{"formula": "chalcopyrite SnZnN2", "case": "(001) plane strained biaxially by -1%", "xc": "DFT-r2SCAN", "remark": "without LO-TO splitting", "highest-frequency Γ mode without LO–TO splitting [cm⁻¹]": 669}
{"formula": "LuYLi2SeS3", "sg": "Pm", "xc": "DFT-PBEsol", "remark": "without LO-TO splitting", "highest-frequency Γ mode without LO–TO splitting [cm⁻¹]": 297}
{"formula": "Ni3CoFe2", "sg": "P2/m", "xc": "PET-OMat-S (machine-learned potential)", "remark": "without LO-TO splitting", "highest-frequency Γ mode without LO–TO splitting [cm⁻¹]": 282}
{"formula": "Pb2ZnPdLa", "sg": "I-4m2", "xc": "PET-OMAD-S (machine-learned potential)", "remark": "without LO-TO splitting", "highest-frequency Γ mode without LO–TO splitting [cm⁻¹]": 148}
{"formula": "VMoWC3", "sg": "P-6", "xc": "DFT-HSE06", "remark": "without LO-TO splitting", "highest-frequency Γ mode without LO–TO splitting [cm⁻¹]": 684}
{"formula": "Al4InAs2Sb3", "sg": "Cm", "case": "-2% strain applied along the [010] axis", "xc": "DFT-HSE06", "remark": "without LO-TO splitting", "highest-frequency Γ mode without LO–TO splitting [cm⁻¹]": 352}
{"formula": "TaLuN2", "sg": "P6_3/mmc", "xc": "DFT-HSE06", "remark": "without LO-TO splitting", "highest-frequency Γ mode without LO–TO splitting [cm⁻¹]": 696}
{"formula": "GaNi2Mg", "sg": "P4/mmm", "xc": "SOGGA", "remark": "without LO-TO splitting", "highest-frequency Γ mode without LO–TO splitting [cm⁻¹]": 358}
{"formula": "Nb5Zr", "sg": "Cmmm", "case": "under an applied pressure of 7.5 GPa", "xc": "DFT-PBEsol", "remark": "without LO-TO splitting", "highest-frequency Γ mode without LO–TO splitting [cm⁻¹]": 225}
{"formula": "NaBC", "sg": "P6_3/mmc", "case": "(0001) plane strained biaxially by +3%", "xc": "DFT-r2SCAN", "remark": "without LO-TO splitting", "highest-frequency Γ mode without LO–TO splitting [cm⁻¹]": 942}
{"formula": "InAl5N6", "sg": "P3m1", "xc": "DFT-PBEsol", "remark": "without LO-TO splitting", "highest-frequency Γ mode without LO–TO splitting [cm⁻¹]": 838}
{"formula": "ZnCoRhTa", "sg": "I-4m2", "case": "under an applied pressure of 5 GPa", "xc": "MACE-MPA-0 (machine-learned potential)", "remark": "without LO-TO splitting", "highest-frequency Γ mode without LO–TO splitting [cm⁻¹]": 231}